According to hybrid DFT (HSE06), hafnium on the indium site complexed with a zinc vacancy in InGaZnO4 (IGZO) (P2/m) (Ga and Zn ordered in rows, charge 0, spin 1/2, on the In site with 6 O at a mean 2.19 Å, about C1 symmetry, nucleus: Zn with 4 O at 1.97 to 1.99 Å, 1.99 Å from the atom with the most spin) (remark: this charge is never the stable one; the isotropic part lacks core polarization) has a principal component of A(⁶⁷Zn) with the smallest absolute value of -14.4 MHz, a zinc-67 hyperfine interaction along the principal axis of intermediate coupling strength of -14.6 MHz and a ⁶⁷Zn A-tensor principal value (largest by magnitude) of -17.9 MHz.

At the B3LYP-D4/C-PCM level, the sixth transition state in the aqueous cleavage of the Si-N bond of Si(NH2)2(OH)-NHSiH3 (a cluster model of silicon nitride) by water (helped by H2PO4⁻) (3 further explicit waters, etchant at 1 mol/L, associative path; at this point: H transfer) shows an internuclear distance of the scissile Si–N bond to the leaving group of 1.732 angstrom and a magnitude of the imaginary vibrational frequency of 929 1/cm.

At the rev-vdW-DF2 level, the decomposition of surface-bound SiCl3OH to surface-bound SiCl3 and OH on silicon-terminated tetragonal WSi2(112) (remark: not checked against measurements) shows a reaction energy at infinite separation of the adsorbed species of -1.12 eV.

According to vdW-DF2, ZrCp(NMe2)3 adsorbed on bare Ir(111) (coverage 0.98 per nm², reacted: split into ZrC9H17N2 (on Ir) and C2H6N (on Ir), 1 Zr-N bond opened) (remark: the same calculation in r2SCAN+rVV10 missed its lab check; other products may be lower) has a reactive adsorption energy relative to the gas-phase molecule (negative = exothermic) of -1.52 eV.

At the PBEsol ΔSCF on r2SCAN+rVV10 geometries level, a C atom (in C12H31N4W; bonded to N and 3 C; one of 2 alike) of reacted W(NtBu)2(NMe2)2 (turned into C12H31N4W (with H from the slab, on O)) on α-quartz SiO2(0001) with 9.7 geminal silanols per nm² (coverage 0.70 per nm²) (remark: not checked against measurements; other products may be lower) shows a core-level C 1s binding-energy shift (relative to C bonded to N and 3 C in gaseous W(NtBu)2(NMe2)2) of 0.23 eV.

At the r2SCAN-D4//ωB97X-D3(BJ) level, the dissociative attachment process e + C2H4 → CH2 + CH2⁻ in the gas phase (parent molecule: ethylene) (remark: not checked against measurements) shows an E_th (thermochemical, 0 K) of 6.36 eV.

According to hybrid DFT (HSE06), a fluorine interstitial defect complexed with a hydrogen interstitial defect in baddeleyite-type hafnia (charge +1, spin 1/2, about C1 symmetry, nucleus: Hf with 7 O at 2.05 to 2.32 Å and 1 F at 2.22 Å, 2.21 Å from the atom with the most spin) (remark: the isotropic part lacks core polarization) has a principal component of A(¹⁷⁷Hf) with the smallest absolute value of -6.79 MHz, a ¹⁷⁷Hf A-tensor eigenvalue of intermediate magnitude of -9.32 MHz and a ¹⁷⁷Hf principal hyperfine coupling constant (largest in magnitude) of -9.97 MHz.

At the DFT (r2SCAN) level, N on O's site in amorphous In-Ga-Zn oxide (In:Ga:Zn = 3:2:1) (at an O site originally bonded to Zn at 2.01 Å, In at 2.04 Å, In at 2.10 Å) (remark: a learned potential made the glass; not checked against measurements, and a related check on crystals missed; the RPA puts such levels lower in energy; one site in one model) shows an E_c − ε(1+/1−) of 0.57 eV.

At the r2SCAN+rVV10 level, F2 adsorbed on θ-TaN(0001), with a full layer of NH in the places of the next N (coverage 1.12 per nm², reacted: split into 2 × F (on Ta), 1 F-F bond opened) (remark: an idealized termination) shows a ΔE_c,nl on adsorption (nonlocal dispersion term) of 0.10 eV.

At the scalar-relativistic PBE0 level, an isolated neutral F–Co atom pair (lowest electronic state found, relative to the separated-atom limit) (remark: not checked against measurements) shows an E_int at R = 0.125 Å of 11664.6 eV, an E_int at R = 0.15 Å of 8419.2 eV, an E_int at R = 0.2 Å of 4771.0 eV, an E_int at R = 0.25 Å of 2963.9 eV, an E_int at R = 0.3 Å of 1981.6 eV and an E_int at R = 0.35 Å of 1383.7 eV.

According to LDA on r2SCAN+rVV10 geometries, a vacuum-separated ZrO2 (011) slab containing 8 cation planes and constructed from the non-centrosymmetric orthorhombic structure (space group Pca2_1) (c-axis polarization, 2 H2O added to each side of the slab, in-plane cell area 38 Å²) (remark: not checked against measurements; includes the effect of the field from its faces' net charge; it may have no barrier to the lower form; only metastable) has a surface excess energy per unit area relative to the parent crystal and gaseous H2O at 0 K, averaged over both sides of 0.220 J/m^2 and an energy with respect to the bulk monoclinic (P21/c) phase and isolated H2O at 0 K of 105.1 meV per cation.

At the hybrid DFT (HSE06) level, O-vacancy defect in an a-Ga-Zn-O film composition of Ga:Zn = 1:1 (atomic) (mean over 3 sites with 3 Ga around the O site, Fermi level at the conduction band minimum, against ½O2) (remark: a learned potential made the glass; not checked against measurements) shows a formation energy at charge 0 of 4.04 eV.